DFT results

When LiIBr₂ (space group P6₃/mmc) ([11̄00] axis strained by +2%, remaining dimensions unchanged) is calculated with r2SCAN (remark: doubtful), the average high-frequency dielectric constant is 4.358 and the n∞ (orientational average) is 2.088.
We ran rMS-RPBEl on Ba2InGaO5 (space group Ima2) and found that its formation energy per atom is -2.09 eV atom⁻¹.